PBEsol on rescaled r²SCAN geometries gives a freestanding 0.34-nm-thick (110)-oriented thin film of cubic PtAl (P213, #198) (6 atomic layers, both faces Al-terminated and cut 0.65 Å above the next Al/Pt layer) (remark: not checked against measurements) a per-atom excess energy E_exc vs. bulk (0 K) of 0.981 eV/atom and a (E − E_bulk)/A at 0 K (A the nominal surface area) of 1.88 J m-2.